We ran HSE06 on r²SCAN geometries on a Ga atom (neighbours O at 1.87, 1.87 and 1.89 Å; H at 1.56 Å; nearest metal Ga at 3.18 Å; 1.56 Å from the defect) at interstitial H (charge -1; as H on metal; nearest metals Ga at 1.6 Å, Ga at 2.5 Å, Ga at 2.5 Å, In at 2.9 Å and Ga at 3.2 Å) in amorphous In-Ga oxide (In:Ga = 1:1) (remark: such values missed their lab check; a learned potential made the glass; usually not the lowest form at this charge) and found that its ⁷¹Ga quadrupole coupling C_Q (eQV_zz/h) is -20.4 MHz and its asymmetry ηQ of the quadrupole coupling tensor is 0.31.

When an isolated neutral Co–Xe atom pair (lowest electronic state found, head-on collision, by centre-of-mass energy) is calculated with scalar-relativistic MP2 (remark: not checked against measurements), the closest-approach distance at 30 eV is 1.372 Å and the closest-approach distance at 100 eV is 1.098 Å.

We ran RPBE ΔSCF on r²SCAN+rVV10 geometries on a Si atom (bonded to O and 3 C) of intact adsorbed SiMe3(OMe) on clean Ir(111) (coverage 0.98 per nm²) (remark: not checked against measurements) and found that its core-level Si 2p3/2 binding-energy shift (relative to Si bonded to O and 3 C in gaseous SiMe3(OMe), after adding the adsorbate-free surface's work function) is -0.08 eV.

We ran DD-PBE0 on chlorine substituting for oxygen in amorphous indium gallium zinc oxide (In:Ga:Zn = 10:1:1) (at an O site originally bonded to In at 2.01 Å, In at 2.12 Å, In at 2.14 Å) (remark: a learned potential made the glass; not checked against measurements; one site in one model) and found that its energy of the oxygen vacancy filling reaction with half a molecule of Cl2 (defect charge 0 unfilled and +1 filled, Fermi level at the conduction band minimum, negative if favoured) is -1.12 eV and its energy of the oxygen vacancy filling reaction with half a molecule of Cl2 (defect charge +2 unfilled and +1 filled, Fermi level at the conduction band minimum, negative if favoured) is -2.01 eV.

We ran rev-vdW-DF2//r²SCAN+rVV10 on CO(ads) on surface-fluorinated monoclinic-phase HfO2(-111) with 18.3 F per 100 Å² (coverage 0.76 per nm², intact) (remark: not checked against measurements; the surface is metastable, as it has a lower form) and found that its adsorption energy, defined as E(adsorbate/surface) − E(surface) − E(free adsorbate) is -0.28 eV.

When one Ne atom in densified amorphous SiO2 (at one cell's bottleneck, in a ring of 8 Si and 8 O atoms, centred 2 Å from the nearest atom of the undisturbed glass, closest contact Ne to O 2.31 Å, at the transition state) is calculated with r²SCAN+rVV10 (remark: the glass is a bond-switching model), the maximum guest harmonic frequency in the frozen-host approximation is 300 cm⁻¹ and the 2nd highest harmonic vibrational wavenumber of the guest in the rigid glass is 170 cm⁻¹.

When the electron-induced loss of a singly charged oxygen cation from gas-phase P(O)H2 leaving neutral PH2 and 2 free electrons is calculated with PBE0-D3(BJ)//ωB97X-D3(BJ) (remark: not checked against measurements), the 0 K thermochemical threshold energy is 18.42 eV.

We ran hybrid DFT (HSE06) on the O2 interstitial in amorphous In-Zn oxide with a cation ratio of In:Zn = 2:1 (at a site beside a void where it rests at charge 0 as a triplet O2 molecule, with O bonded to no metal, and O bonded to no metal) (remark: a learned potential made the glass; not checked against measurements, and a related check on crystals missed; one site in one model) and found that its correlation energy U is 0.23 eV.

When the reaction Ti(NH3)(Cp)* → Ti(NH2)(Cp)* + H* on N/Ti-terminated TiN(100) is calculated with harmonic transition-state theory on optB88-vdW//rev-vdW-DF2 (remark: the same calculation in rev-vdW-DF2 missed its lab check on barriers), the decadic logarithm of the forward rate coefficient in s⁻¹ at 200 °C is 9.2, the decadic logarithm of the forward rate coefficient in s⁻¹ at 300 °C is 9.7, the decadic logarithm of the forward rate coefficient in s⁻¹ at 400 °C is 10.1 and the common logarithm of the rate constant of the back reaction in s⁻¹ per site, at 300 °C and unit coverages is 1.7.

When Pd at an interstitial site in HZO (HfZrO4) (space group Pc) (an ordered alloy, in the lowest form on its migration path) is calculated with hybrid DFT (HSE06) (remark: a rival form or path lies close; not checked against measurements), the minimum principal component of the elastic dipole tensor, charge state +2, Fermi level at the valence band maximum (positive for expansion) is 18.1 eV, the intermediate principal value of the elastic dipole tensor (positive = expansive) for charge state +2, Fermi level at the VBM is 20.3 eV and the elastic dipole tensor, max. principal value (q = +2, EF at VBM, > 0 for expansion) is 36.4 eV.

We ran HSE06-D3(BJ)//r²SCAN+rVV10 on a neutral In atom on Si's site in clean Si(001)-2×1 whose outermost atomic layer is Sb (2.36 nm² cell) (remark: r2SCAN+rVV10 missed its lab check; its electronic state is in doubt) and found that its E_seg(9→2), negative = favourable is -0.77 eV, its E(layer 3, between dimer rows) − E(layer 9) is -0.48 eV and its ΔE_seg (L9 → L4, trough site between dimer rows), <0 favourable is -0.29 eV.

When Ru on the Ti site in PZT 50/50 (Pb2ZrTiO6) (space group R3m) (with the pure elements as reservoirs) is calculated with rev-vdW-DF2 with HSE06 band edges (remark: not checked against measurements), the midgap formation energy is 7.04 eV and the ground-state defect charge for EF − EV = Eg/2 is 0.00 e.